DFT results

formula & case & functional & remark & ⁶⁷Zn NMR quadrupolar coupling parameter C_Q [MHz] & electric-field-gradient (EFG) asymmetry η \\
\hline
amorphous InGaZnO4 (cooled at 3 K/ps) & Zn atom (bonded to 4 O at 1.91 to 2.01 Å) (the lower in coupling of 2 such), defect-free, quenched sample 8 & r2SCAN & such values missed their lab check; a learned potential made the glass & -18.2 & 0.76 \\